amorphous InGaZnO₄, Ga atom (bonded to 4 O; 3.12 Å from the defect) at an O vacancy holding two H (charge 0; as two H on metals; the missing O was bonded to 1 In, 1 Ga and 1 Zn; nearest metals Ga at 1.9 Å, Zn at 2.3 Å, In at 2.5 Å, Ga at 2.8 Å and Ga at 3.1 Å) by HSE06 on r²SCAN geometries (remark: such values missed their lab check; a learned potential made the glass; includes a lasting rearrangement of the glass) => ⁷¹Ga quadrupole coupling constant (C_Q) 17.6 MHz